Simulation summary

(010)-oriented CdMg<sub>2</sub>Se<sub>3</sub> surface [No. 9], 19.0 Å slab by r²SCAN+SOC (remark: doubtful: it includes the strain energy of another functional's geometry) -> surface energy σ 0.46 J/m²
Tl2PdClBr3 [Amm2], (010) surface, 15.2 Å film by HSE -> surface energy σ 0.14 J/m²
(110)-oriented AgCuInSc surface [No. 216], 9.2 Å slab by r²SCAN+D3(BJ) -> surface energy σ 1.59 J/m²
(110)-oriented S<sub>3</sub>SeSnW surface [No. 44], 15.3 Å slab by HSE12s (remark: doubtful: it includes the strain energy of another functional's geometry) -> surface energy σ 0.24 J/m²
(001)-oriented NiPS surface [No. 14], 10.9 Å slab by r²SCAN+rVV10 -> surface energy σ 0.65 J/m²
BaAuIn2Si [I4mm], (100) surface, 6.9 Å film by PET-MAD-S 1.6 (machine-learned potential) -> surface energy σ 0.74 J/m²
(100)-oriented MnO<sub>8</sub>Sb<sub>2</sub>V surface [No. 65], 9.7 Å slab by SevenNet-l3i5 (machine-learned potential) -> surface energy σ 0.92 J/m²
Ni4Au2Si7 [C2/m], (001) surface, 7.5 Å film by r²SCAN+SOC (remark: doubtful: it includes the strain energy of another functional's geometry) -> surface energy σ 1.95 J/m²
(101)-oriented AlAsZr<sub>4</sub> surface [No. 124], 4.2 Å slab by r²SCAN+SOC (remark: doubtful: it includes the strain energy of another functional's geometry) -> surface energy σ 1.74 J/m²
Cs2LaAgI6 [P-3m1], (10-10) surface, 21.7 Å film by r²SCAN (remark: doubtful: it includes the strain energy of another functional's geometry) -> surface energy σ 0.07 J/m²
(001)-oriented CuS<sub>2</sub>Sr surface [No. 63], 6.8 Å slab by r²SCAN -> surface energy σ 0.74 J/m²
(110)-oriented GaIn<sub>2</sub>Sb<sub>3</sub> surface [No. 12], 8.6 Å slab by GGA-PBEsol -> surface energy σ 0.56 J/m²
(110)-oriented ordered InAs<sub>0.5</sub>Sb<sub>0.5</sub> surface [No. 26], 7.7 Å slab by r²SCAN -> surface energy σ 0.42 J/m²
(10-10)-oriented BiInSe<sub>2</sub> surface [No. 166], 6.1 Å slab by r²SCAN -> surface energy σ 0.26 J/m²
Sc3SiTe2 [C2/m], (010) surface, 6.0 Å film by PET-OMat-S (machine-learned potential) -> surface energy σ 1.31 J/m²
(10-10)-oriented Ni<sub>2</sub>Rh<sub>7</sub> surface [No. 162], 7.9 Å slab by r²SCAN+rVV10 -> surface energy σ 2.81 J/m²
(001)-oriented BaCuSbSn surface [No. 63], 12.0 Å slab by PET-MAD-S 1.6 (machine-learned potential) -> surface energy σ 0.52 J/m²
(110)-oriented Ag<sub>2</sub>GeS<sub>2</sub>Se surface [No. 36], 12.0 Å slab by r²SCAN+SOC (remark: doubtful: it includes the strain energy of another functional's geometry) -> surface energy σ 0.29 J/m²
(10-10)-oriented AlNi<sub>5</sub> surface [No. 189], 14.9 Å slab by r²SCAN -> surface energy σ 2.54 J/m²
(100)-oriented Al<sub>2</sub>InPd<sub>8</sub> surface [No. 12], 19.3 Å slab by PET-OMat-S (machine-learned potential) -> surface energy σ 1.51 J/m²
(010)-oriented Ca<sub>2</sub>O<sub>4</sub>Zr surface [No. 55], 9.8 Å slab by r²SCAN+D3(BJ)-ATM -> surface energy σ 1.42 J/m²
(110)-oriented MoNi<sub>2</sub>Ti<sub>3</sub> surface [No. 123], 6.6 Å slab by SG4 (remark: doubtful: it includes the strain energy of another functional's geometry) -> surface energy σ 2.31 J/m²
(10-10)-oriented BiKPb surface [No. 186], 12.0 Å slab by r²SCAN -> surface energy σ 0.52 J/m²
Ta3Mo [Pmma], (100) surface, 4.6 Å film by vdW-DF-cx (remark: doubtful: it includes the strain energy of another functional's geometry) -> surface energy σ 3.08 J/m²